LAK gives a sheet of Sb2SeTe2 (P-1, #2) (1L) an IP of 5.04 eV.
HSE06 predicts that an Ir-on-Rh substitution (Ir_Rh) in a sheet of RhSbS3 (substituted fraction x = 1/8) has an IP of 5.53 eV.
HSE06 predicts that a (010) film of gallium aluminum nitride GaAl2N3 (approximately 14 Å thick, {110} in cubic notation, with boron replacing the outermost aluminum) has an IP of 6.52 eV.
PBEsol gives a KCNSe(010) slab (Pbcm, #57) (film thickness 6.7 Å) an IP of 5.73 eV.
rVV10 predicts that a LiMgCl2Br(100) slab (P2_1/m, #11) (film thickness 12.5 Å) has an IP of 7.19 eV.
r2SCAN predicts that an InGaNSb(100) slab (Pmn2_1, #31) (film thickness 9.6 Å) has an IP of 4.89 eV.
rSCAN gives the (11-20) surface of CuH (copper(I) hydride) (P6_3mc, #186) (film thickness 4.2 Å) an IP of 4.78 eV.
GAM predicts that a Cd2SnGeAs4(100) slab (I-42m, #121) (film thickness 14.7 Å) has an IP of 4.72 eV.